Computed values

At the PBEsol level, W(Ti) (site 3 of 3) in HfNbTi3C5 (R3m, No. 160) (substitution level 1/12) shows a ΔE_sub of 1.44 eV. At the vdW-DF2 level, Si(C) in Sc4CSn2 (I4/mmm, No. 139) (substitution level 1/5) (remark: doubtful: it includes the strain energy of another functional's geometry) shows a ΔE_sub of 2.55 eV. According to optB88-vdW, ordered Ta0.5Nb0.5W (F-43m, No. 216) (remark: doubtful: it includes the strain energy of another functional's geometry) has a formation enthalpy of -0.07 eV atom⁻¹. At the LDA level, SnPb2Se4 (Cm, No. 8) shows a calculated E_g of 0.00 eV. According to r2SCAN, Pd4As(101) (P-421c, No. 114) (7.6 Å thick layer) has a surface formation energy of 1.46 J m-2. At the r2SCAN level, YCoRuGe2(100) (I-4m2, No. 119) (4.0 Å thick layer) (remark: doubtful: it includes the strain energy of another functional's geometry) shows a surface formation energy of 1.68 J m-2. At the r2SCAN+D3(BJ)-ATM level, neutral Sc(Br) in Fr2ScTlBr6 (Fm-3m, No. 225) (vs. pure elements, 30 atoms/cell) shows a defect formation energy of 6.34 eV. According to PBEsol, ordered Mg0.4Zn0.6S0.8Te0.2(11-20) (R3m, No. 160) (7.9 Å thick layer) has a CBM depth below vacuum of 3.54 eV. At the r2SCAN+D3(BJ) level, KCaAs (P4/nmm) shows an effective mass of electrons of 0.26 m_0. According to vdW-DF3-opt1, Ta5AlSi2 (I4/mcm, No. 140) has a density of states N(E) averaged over approximately E_F ± 0.4 eV of 0.289 states/eV per atom. At the PBEsol level, MoPt9Cu2 (P4/mmm, No. 123) shows a density of states N(E) averaged over approximately E_F ± 0.4 eV of 0.968 states/eV per atom. According to r2SCAN+SOC, neutral Se(S) (site 3 of 3) in ordered MgPbS1.5Se0.5 (Pm, No. 6) (vs. pure elements, 32 atoms/cell) (remark: doubtful: it includes the strain energy of another functional's geometry) has a defect formation energy of 0.29 eV. At the LDA level, Bi substituting for Si (site 1 of 4) in Ge3Si (P3m1) (1 in 12) (remark: doubtful: it includes the strain energy of another functional's geometry) shows a ΔE_sub of 1.13 eV. At the HSE06 level, Ge(Bi) in beta-KP2BiSe6 (substitution level 1/4) (remark: doubtful: the result may have an error that comes from the set-up or the analysis) shows an average of the 9 shortest interatomic distances from the doping site of 3.169 angstrom. According to r2SCAN+SOC, IrPdGe2(100) (Pmn21, No. 31) (7.3 Å thick layer) has a surface formation energy of 1.61 J m-2. According to HISS, a nanosheet of Sb2SeTe2 has a calculated maximum gap around the Fermi energy of 1.043 eV and a calculated HOMO-LUMO gap of 1.043 eV. According to rVV10, InGa5Se5S (Cm, No. 8) has a mean atomic volume of 25.9 Å3/atom. At the HSE06 level, the (101) surface of Ta4VGe3 (I4/mcm) (11.1 Å film) shows a calculated E_g of 0.00 eV. According to PBEsol, Lu2Te3(001) (Fddd, No. 70) (18.9 Å thick layer) has a calculated E_g of 0.52 eV. At the PBEsol level, ordered Cs1.5Rb0.5NaAs(11-20) (P3m1, No. 156) (5.4 Å thick layer) shows an E_vac − E_VBM of 2.03 eV. At the revTPSS level, PbSnO3 (C2/m, No. 12) shows a strong-absorption edge at α = 10 × 10⁴ cm⁻¹ of 2.889 eV, a spectral reflectance at 589 nm of 19.20 %, an optical constant n at 589 nm of 2.560, an extinction coefficient κ (λ = 589 nm) of 0.002, an optical constant n at 193 nm of 2.118 and an extinction coefficient κ (λ = 193 nm) of 1.307. At the LDA level, neutral V(In) (site 2 of 4) in ordered In0.875Ga0.125P0.5As0.5 (Pmm2, No. 25) (vs. pure elements, 32 atoms/cell) (remark: doubtful: it includes the strain energy of another functional's geometry) shows a defect formation energy of 3.58 eV. At the HSE06+D3(BJ) level, PtPdTe3S (P3m1) shows a calculated E_g of 0.00 eV. At the rMS-RPBEl level, Ba3ScAlO6 (Cmcm) shows a calculated E_g of 2.06 eV. At the optB88-vdW level, Au substituting for Co in CoNi3Al4 (P4/mmm) (1 in 8) shows a density of states N(E) averaged over approximately E_F ± 0.4 eV of 0.495 states/eV per atom, a spin polarization near the Fermi level of -3.91 %, a net spin magnetic moment per cell of 3.32 μ_B and a maximum spin magnetic moment on a single atom of 0.527 μ_B. When bulk InSe (rhombohedral, R3m) is measured, the smallest direct gap is 1.35 eV. According to HSE06+D3, a nanosheet of 3R-InSe (number of layers: 3) has a calculated direct band gap of 1.589 eV and an orientationally averaged effective hole mass (harmonic average) of 5.709 m_0. According to HISS, Ir2Cu3Al3 (P3m1) has a density of states N(E) averaged over approximately E_F ± 0.2 eV of 0.234 states/eV per atom. According to HSE06, Re(Pd) (site 1 of 2) in D022 TaPd3 (substitution level 1/27) has a density of states N(E) averaged over approximately E_F ± 0.4 eV of 0.325 states/eV per atom. At the PET-MAD-S 1.6 (machine-learned potential) level, ordered SnS0.2Te0.8 (R-3m, No. 166) shows a formation enthalpy of -0.30 eV atom⁻¹. According to rMS-RPBEl, CoPdNi2(100) (I-4m2, No. 119) (8.9 Å thick layer) has a net magnetization of 0.94 μ_B/atom. At the HSE06 level, the (010) surface of SrZrSe3 (Pnma) (3.9 Å film) shows a CBM depth below vacuum of 4.20 eV. At the r2SCAN level, a neutral N vacancy (site 2 of 3) in MgTi4N5 (Immm) (50-atom cell) shows an average outward relaxation of the first-neighbor shell around the defect of 0.078 angstrom and a maximum host-atom displacement of 0.135 angstrom.